At the rev-vdW-DF2//r²SCAN+rVV10 level, the reaction In* + NbCl5(g) → [1 Nb in In's place, with 2 Cl adsorbed]* + InCl3(g) at a top In atom (originally bonded to 5 O) on clean bixbyite In₂O₃(111) (1.78 nm² surface cell) (remark: not checked against measurements) shows a reaction energy of the conversion of -3.57 eV.

At the r²SCAN ΔSCF on r²SCAN+rVV10 geometries level, an O atom (in C13H17HfO; bonded to C and Hf, and to Ru of the surface) of reacted Hf(MeCp)2Me(OMe) (split into C13H17HfO (on Ru) and CH3 (on Ru)) on bare Ru(0001) surface (surface coverage 0.63 nm⁻²) (remark: its lab check passed, but had no case like this; other products may be lower) shows an O 1s binding energy (referenced to the Fermi level, calibrated to one measured line) of 531.69 eV.

According to PBEsol ΔSCF on r²SCAN+rVV10 geometries, a Si atom (in C4H10OSi; bonded to O and C, and to 2 O of the surface) of the adsorbed product of the step O-H* + O-Si(nPr)(OMe)2* → (O)2Si(nPr)(OMe)* + MeOH (earlier: Si(nPr)(OMe)3 binds at O-H and loses OMe as MeOH) on non-crystalline SiO₂ carrying 4.1 OH per nm² of surface (surface coverage 0.69 nm⁻²) (remark: its lab check passed, but had no case like this; one small patch, and a learned potential made the glass; the surface is metastable, as it has a lower form; the product may have lower forms) has a Si 2p3/2 BE (vs. E_vac of the adsorbate-free surface, one-point calibration to experiment) of 107.98 eV and a silicon 2p3/2 core-electron binding energy shift (ΔCEBE) from the same level in the substrate of -0.61 eV.

At the rev-vdW-DF2 level, HCO* ⟶ CO* + H* at the Si-terminated (011) facet of IrSi (lattice constants b < a < c) (remark: this method missed its lab check) shows an Ea from the adsorbed reactant of 0.98 eV.

At the rev-vdW-DF2 level, the reaction RuCl4* + Si* → RuCl3* + SiCl* on Ru/Si-terminated CsCl-type RuSi(110) (remark: this method puts whole depositions too far uphill) shows a reaction energy E_rxn, non-interacting separate adsorbates of -0.69 eV.

At the transition-state theory with Eckart tunneling on r²SCAN-D4//ωB97X-D3(BJ) level, the gas-phase reaction Hf(CH3O)3Cp + SiH3OH → Hf(OSiH3)(CH3O)3 + CpH (second reactant: a molecular model of a lone silanol, in its smallest model; surface modeled: silica) (remark: not checked against measurements) shows a log10 k_HPL at 100 °C (k in cm³/molecule/s) of -18.7, a log10 k_HPL at 200 °C (k in cm³/molecule/s) of -18.1, a log10 k_HPL at 300 °C (k in cm³/molecule/s) of -17.6 and a log10 k_HPL at 400 °C (k in cm³/molecule/s) of -17.2.

According to ωB97M-V/SMD//B3LYP-D4, the aqueous cleavage of the Si-H bond of Si(SiH3)(OH)2-H (a cluster model of silicon) by F⁻ (3 further explicit waters, etchant at 1 mol/L, associative path) (remark: this method missed its lab check) has a product-complex free energy at 25 °C, referenced to the free reactants of -65.2 kJ/mol.

According to HSE06 on r²SCAN geometries, an O atom (bonded to 1 Ga and 3 Zn; 3.92 Å from the defect) at an O vacancy holding two H (charge +2; as one H on metal and a hydroxyl; the missing O was bonded to 1 In, 1 Ga and 2 Zn; nearest metals In at 2.0 Å, Zn at 2.2 Å, Zn at 2.4 Å, Ga at 2.6 Å and Zn at 3.5 Å) in amorphous In-Ga-Zn oxide (In:Ga:Zn = 1:1:2) (remark: such values missed their lab check; a learned potential made the glass; includes a lasting rearrangement of the glass) has a ¹⁷O quadrupolar coupling constant C_Q of -3.13 MHz.

At the r2SCAN meta-GGA level, amorphous Pd₇₈Cu₆Si₁₆ with one added Au atom (optimized from starting points in the largest free-volume pockets, avg. over sites) (remark: this method missed its lab check; a learned potential made the glass; other atoms move most in some hops; some hops end in hardly any well; single hops understate the barrier to diffusion) shows a minimum single-hop barrier of 0.74 eV.

At the PBEsol on rescaled r²SCAN geometries level, NiAl (Pm-3m) (remark: not checked against measurements) shows a bulk Sharvin conductance per unit area in the [111] direction at 300 K of 1.08 ×10¹⁵ S/m².

At the r2SCAN meta-GGA level, a Ga atom (bonded to 4 O; 3.32 Å from the defect) at an O vacancy holding two H (charge +2; as one H on metal and a hydroxyl; the missing O was bonded to 3 Zn; nearest metals Zn at 1.8 Å, Zn at 2.2 Å, Zn at 2.5 Å, Zn at 3.2 Å and In at 3.7 Å) in amorphous InGaZnO4 (cooled at 270 K/ps) (remark: such values missed their lab check; a learned potential made the glass) shows a gallium-71 quadrupolar coupling C_Q of 15.8 MHz and a quadrupolar asymmetry parameter ηQ of 0.59.

According to r²SCAN on r²SCAN+rVV10 geometries, a C atom (in C8H11O2Si; bonded to H and 2 C; one of 5 alike) of the adsorbed product of the step N-H* + SiPh(OMe)3 → N-SiPh(OMe)2* + MeOH on β-Si3N4(0001) with 6.0 NH2 and 6.0 NH per nm² (coverage 0.67 per nm²) (remark: the product may have lower forms) has an atoms-in-molecules (AIM) charge on C in the ground state of -0.07 e, a Q_Bader of C (final state, incl. core-hole charge) of -1.23 e, a Bader electrons gained by the adsorbate upon core-hole creation (overestimates the charge transfer) of 0.11 and a range (max − min) of C 1s shifts over like atoms in the initial-state approximation of 0.10 eV.

At the r²SCAN+rVV10 level, Ta3Sn surface alloy on Ta(110), confined to the top layer (remark: the added element's arrangement is assumed) shows a d-band centre of top-layer Ta with respect to EF of 1.08 eV.

According to HSE06 on r²SCAN geometries, Cu hopping between interstitial positions in Mo₂N (I4₁/amd) (remark: not checked against measurements; the host's order may not be its lowest; the perfect host can distort, which makes this less sure; a lower, rearranged form of the interstitial may be missing; a hybrid on so coarse a k-mesh is unreliable in a metal) has an Em (3D) of 2.21 eV.

According to ωB97M-V//ωB97X-D3(BJ), the gas-phase dissociation Sc(SiMe3)Cl2⁻ → Sc(SiMe3)Cl⁻ + Cl (remark: not checked against measurements; a ground state's spin is unsure; spin-contaminated) has a reaction energy for dissociation at 0 K of 5.81 eV.

According to r²SCAN-D4//ωB97X-D3(BJ), the dissociation of ZnCl₂(CO) into ZnCl(CO) and Cl in the gas phase (remark: not checked against measurements; a ligand is only loosely held, with no true bond) has a bond dissociation energy at 0 K of 4.46 eV.

At the DLPNO-CCSD(T)/CBS//B3LYP-D4 plus ωB97M-V/SMD solvation level, the aqueous reaction NH3 + Hf(OH)3(OHf(OH)3) → Hf(OH)3(NH2) + Hf(OH)4 (undissociated molecules at 1 mol/L in pure water, no explicit solvent) (remark: checked against only a few measurements) shows a Gibbs free energy of reaction at 25 °C of 77.0 kJ/mol.

At the r²SCAN+rVV10 level, wurtzite-structure ZnO with 25% of its cation sites occupied by Ca ((0001) film, 0% epitaxial strain, one Zn₃₆Ca₁₂O₄₈ SQS supercell) shows a mean BEC of Zn perpendicular to c of 2.05 e, an average Born effective charge of Zn along the c axis of 2.05 e, a mean BEC of Ca perpendicular to c of 2.25 e, an average Born effective charge of Ca along the c axis of 2.35 e, a mean BEC of O perpendicular to c of -2.10 e and an average Born effective charge of O along the c axis of -2.13 e.

At the B2GP-PLYP-D3(BJ)//ωB97X-D3(BJ) level, gaseous WF4⁻ (doublet, anion of: tungsten tetrafluoride) shows an electronic energy of the quartet relative to the doublet of 0.19 eV.

According to transition-state theory on r²SCAN+rVV10 with PBEsol's prefactor, a single Ru adatom at a close-packed step of Rh(100) (remark: this method missed its lab check on barriers; the program warned about an electronic state; functionals disagree on its spin; the slab's magnetism may be an artefact) has a per-path rate constant for interlayer hopping down the step at 25 °C of 1.1e-12 s⁻¹, a per-path rate constant for interlayer hopping down the step at 100 °C of 9e-08 s⁻¹, a per-path rate constant for interlayer hopping down the step at 250 °C of 0.036 s⁻¹ and a per-path rate constant for interlayer hopping down the step at 400 °C of 46 s⁻¹.

According to TASK on r²SCAN geometries, P63mc ZnO containing 1.2×10²¹ cm⁻³ of Zr_Zn substitutional defects (2.78% of Zn sites) (neutral dopants arranged periodically, fixed undoped r2SCAN cell, without spin-orbit interaction) (remark: not checked against measurements) has a computed energy gap of the pure host crystal of 2.069 eV.

According to B3LYP-D4/C-PCM, the first transition state in the aqueous cleavage of the Si-N bond of Si(NHSiH3)2F-NHSiH3 (a cluster model of silicon nitride) by two HF (3 further explicit waters, etchant at 1 mol/L, its parts already together, associative path; at this point: Si-F forms) has a length of the Si–N bond to the leaving group of 1.683 Å, an imaginary-mode frequency νi (magnitude) of 60 cm⁻¹, a silicon–fluorine separation along the forming bond of 2.741 Å and an angle θ between the incipient bond and the bond to the leaving group (LG) of 74 degrees.

At the r2SCAN meta-GGA level, a defect pair of a substitutional F impurity at the O site and a substitutional Ga impurity at the Al site in α-Al₂O₃ (R3̄c) (charge -1, atom: F with 3 Al at 1.77 to 2.05 Å, 1 O at 2.21 Å and 1 Ga at 2.31 Å, part of the defect) shows a QTAIM atomic charge of F in the ground state of -0.96 e.

According to r²SCAN ΔSCF on r²SCAN+rVV10 geometries, a surface Si atom (bonded to 3 Si, and to F of the adsorbate; 1.3 Å below the adsorbate-free surface's top heavy atom) beside reacted ClF3 (split into Cl (on Si) and 3 × F (on Si)) on H-terminated Si(100)-(2×1) (one H per dimer atom) (surface coverage 0.85 nm⁻²) (remark: other products may be lower) has a Si 2p3/2 BE (vs. E_vac of the adsorbate-free surface, one-point calibration to experiment) of 104.98 eV, a silicon 2p3/2 core-electron binding energy shift (ΔCEBE) from the same level in the substrate of 1.13 eV, a Si 2p3/2 initial-state shift vs. the substrate line of 0.76 eV and a final-state (screening) contribution to the Si 2p3/2 binding energy shift from the substrate line of 0.37 eV.

At the ωB97M-V//ωB97X-D3(BJ) level, electron-impact ion-pair formation from gas-phase GeCl₂(OH₂) giving GeCl(OH₂)⁺ and Cl⁻ (remark: not checked against measurements) shows a thermochemical threshold at 0 K of 6.98 eV.

According to PBE0-D3(BJ)//ωB97X-D3(BJ), gaseous Si(NHtBu)2 (name: bis(tert-butylamido)silicon) (remark: not checked against measurements) has an IE_v of 7.84 eV and an adiabatic ionisation energy of 7.19 eV.

According to r2SCAN meta-GGA, a substitutional Ru impurity at the Ti site in TiSi₂ (Fddd) (remark: not checked against measurements) has a solution energy of Ru relative to bulk Ru and bulk Ti of 0.40 eV.

According to HISS, oxygen vacancy (V_O) in amorphous indium zinc oxide with In:Zn = 1:1 (162-atom supercell, sample 5) (remark: a learned potential made the glass; not checked against measurements; corrected for the glass's own relaxation) has an E_CBM − ε(+2/0), each charge state in its own ground-state site of -0.18 eV.

According to transition-state theory on r²SCAN+rVV10, butyltrihydroxysilane adsorbed on pristine Mo(110) (1.12 nm² supercell) has an activation energy of non-dissociative desorption at 250 °C (Arrhenius) of 1.97 eV, a lg(A/s⁻¹) for desorption of the undissociated molecule, T = 250 °C of 20.6, a log10 of the molecular desorption rate constant in s⁻¹ at 150 °C of -2.8, a log10 of the molecular desorption rate constant in s⁻¹ at 250 °C of 1.7, a log10 of the molecular desorption rate constant in s⁻¹ at 350 °C of 4.7 and a log10 of the molecular desorption rate constant in s⁻¹ at 450 °C of 6.9.

According to r2SCAN meta-GGA, a Zn atom (bonded to 4 O; 2.88 Å from the defect) at an O vacancy holding two H (charge +2; as one H on metal and a hydroxyl; the missing O was bonded to 2 In, 1 Ga and 1 Zn; nearest metals In at 2.0 Å, In at 2.2 Å, Ga at 2.2 Å, Zn at 2.9 Å and Ga at 3.4 Å) in amorphous In-Ga-Zn oxide (In:Ga:Zn = 3:1:2) (remark: not checked against measurements; a learned potential made the glass; without the cell's charged background, about 0.2 eV higher per unit of positive charge; with the core hole its sign may differ) has an initial-state Zn 1s core-level binding energy shift relative to the Zn average in the defect-free film of 0.54 eV and an initial-state zinc 1s core-electron binding energy minus that of the same atom without the defect of 0.48 eV.

At the PBE0-D3(BJ)/SMD//B3LYP-D4 with 12 explicit outer waters level, [Ge(OH)₄](aq) + C₂H₄O₃(aq) = [Ge(C₂H₂O₃)(OH)₂(H₂O)](aq) + H₂O (ligand, in any protonation state: glycolate) (remark: not checked against measurements, and ωB97M-V/SMD's mean absolute error on binding constants is 1.8 log units) shows a logarithmic equilibrium constant log K at 25 °C of 3.4.

At the ωB97M-V//r²SCAN+rVV10 level, the ligand transfer F* + SiHCl(CH3)2 → Cl* + SiHF(CH3)2, which hands Cl to the added Hf atom (originally bonded to 6 F) on (100) surface of HfF₄ with one extra HfF₄ unit (1.52 nm² surface cell) (remark: r2SCAN+rVV10 missed its lab check on barriers) shows an intrinsic activation energy (relative to the adsorbed reactant) of 0.73 eV, a transition-state energy vs. reactants at infinite separation of -0.04 eV, an activation energy of the reverse reaction, measured from the adsorbed products of 0.89 eV and a highest overall barrier between any state and a later state, with the desorption step counted of 0.79 eV.